Calculated properties

Calculations on rhombohedral BiN9 in R-3, no. 148 with G0W0 from r2SCAN yield a computed G0W0 band gap of 4.37 eV.
With G0W0 from r2SCAN, we obtain for orthorhombic MgY2BaO5 in Pnma, no. 62 a computed G0W0 band gap of 5.73 eV.
Calculations on trigonal Ag2CaSe2 in P-3m1, no. 164 with G0W0 from r2SCAN yield a computed G0W0 band gap of 1.67 eV.
Calculations on monoclinic HgMg5O6 in C2/m, no. 12 with G0W0 from r2SCAN yield a computed G0W0 band gap of 3.93 eV.
With G0W0 from r2SCAN, we obtain for tetragonal SiSe2 in I-42d, no. 122 (atoms: as cut) a computed G0W0 band gap of 3.90 eV. Experiment gives SiSe2 (phase not stated) a band gap of 2.4 eV.
Calculations on monoclinic Cd2MgTe3 in Cc, no. 9 with G0W0 from r2SCAN yield a computed G0W0 band gap of 2.53 eV.
Calculations on tetragonal CdCu2O4 in I41/a, no. 88 with G0W0 from r2SCAN yield a computed G0W0 band gap of 1.42 eV.
With G0W0 from r2SCAN, we obtain for orthorhombic Zr2Ca3O7 in Cmcm, no. 63 a computed G0W0 band gap of 5.77 eV.
With G0W0 from r2SCAN, we obtain for tetragonal TiBa3O5 in I4/mcm, no. 140 a computed G0W0 band gap of 4.74 eV.
With G0W0 from r2SCAN, we obtain for Mg2In2S5 in P-3m1 a computed G0W0 band gap of 2.61 eV.
With G0W0 from r2SCAN, we obtain for rhombohedral Cd5Te4S in R3m, no. 160 a computed G0W0 band gap of 1.36 eV.
Calculations on wurtzite MgS with G0W0 from r2SCAN yield a computed G0W0 band gap of 5.62 eV.